Simulation summary

When an O atom (of a hydroxyl; neighbours Ga at 1.87 Å (which has 4 O), Zn at 2.01 Å (5 O); H at 0.968 Å; 0.97 Å from the defect) at interstitial H (charge -1; as a hydroxyl; nearest metals Ga at 2.4 Å, Zn at 2.5 Å, Ga at 2.6 Å, Zn at 2.6 Å and Zn at 3.0 Å) in low-density a-InGaZnO₄ model with ρ = 5.24 g·cm⁻³ is calculated with HSE06 on r²SCAN geometries (remark: such values missed their lab check; a learned potential made the glass; metals trap two of the electrons, and in HSE06 such forms are almost never as stable as charge +1; includes a lasting rearrangement of the glass), the C_Q (e²qQ/h) of ¹⁷O is -6.78 MHz and the electric-field-gradient (EFG) asymmetry η is 0.68. We ran HSE06 ΔSCF on r²SCAN+rVV10 geometries on an F atom (bonded to Si of the surface) of reacted SiF4 (split into F3Si (on O) and F (on Si)) on dehydrated amorphous SiO₂ with strained, exposed Si sites and 1.4 free OH/nm² (coverage 0.69 × 10¹⁴ cm⁻²) (remark: not checked against measurements; one small patch, and a learned potential made the glass; the surface is metastable, as it has a lower form; other products may be lower) and found that its F 1s binding energy shift relative to F bonded to Si in gas-phase SiF₄ is -1.82 eV.